| Formula | Symmetry | Case | Functional | Remark | E_form [eV] |
|---|---|---|---|---|---|
| VNb4Si3 | C2/c, No. 15 | neutral vacancy on the vanadium sublattice, 32-atom supercell, elemental reference states | BEEF-vdW | doubtful: it includes the strain energy of another functional's geometry | 3.0 |
| AuCu4Sn | F-43m | neutral Au-on-Sn antisite, 24-atom cell, from the pure elements | optB88-vdW | doubtful: it includes the strain energy of another functional's geometry | -0.2 |
| Zn2Si3O8 | C2/m, No. 12 | neutral Si interstitial, 39-atom supercell, elemental reference states | DFT-HSE06 | - | 2.3 |
| Hg2AsCl2 | C2/m, No. 12 | neutral As interstitial, 40-atom supercell, elemental reference states | r²SCAN+D3(BJ)-ATM | - | 1.8 |
| AlGa5As5Sb | Pm, No. 6 | neutral vacancy on the Ga sublattice (site 4 of 5), 24-atom supercell, elemental reference states | DFT (LDA) | doubtful: it includes the strain energy of another functional's geometry | 2.4 |
| Cu3Pt5 | P1, No. 1 | neutral Pt antisite on the Cu site (site 1 of 3), Cu-rich limit, 24-atom supercell | PET-MAD-S 1.6 (machine-learned potential) | - | 0.4 |
| AlCu6Co | P4/mmm, No. 123 | neutral vacancy on the Co sublattice, 32-atom supercell, elemental reference states | DFT-HSE06 | doubtful: it includes the strain energy of another functional's geometry | 1.2 |
| Cr2Hf | Fd-3m, No. 227 | neutral vacancy on the Hf sublattice, Hf-rich limit, 24-atom supercell | PET-OMAD-S (machine-learned potential) | - | 4.3 |
| Bi4Sb2SeTe8 | P3m1, No. 156 | neutral vacancy on the Te sublattice (site 2 of 8), 45-atom supercell, elemental reference states | OFR2 | doubtful: it includes the strain energy of another functional's geometry | 1.8 |
| Sr2Mg4InGe3 | P-4m2 | neutral Ge vacancy (4-fold site), 30-atom cell, from the pure elements | DFT-r2SCAN | - | 1.3 |
| SnCaK2O4 | P2/m, No. 10 | neutral vacancy on the Sn sublattice, 32-atom supercell, elemental reference states | r²SCAN+D3(BJ) | - | 10.7 |
| WNi2 | P6/mmm | neutral W-on-Ni antisite, 36-atom cell, Ni-rich | DFT-PBEsol | - | 2.1 |
| Ca2LaAl9 | C2/m | neutral Ca vacancy, 36-atom cell, from the pure elements | DFT-PBEsol | - | 2.3 |
| SnSi5C4Ge2 | Pmm2 | neutral Si vacancy (site 5 of 5), 48-atom cell, from the pure elements | DFT-PBEsol | - | -1.9 |
| Ag2Ca | Imma, No. 74 | neutral vacancy on the Ag sublattice, Ag-rich limit, 24-atom supercell | SevenNet-l3i5 (machine-learned potential) | - | 0.6 |
| NbMo15 | Pm-3m | neutral Nb-on-Mo antisite (site 2 of 4), 32-atom cell, Mo-rich | DFT-r2SCAN | - | 0.0 |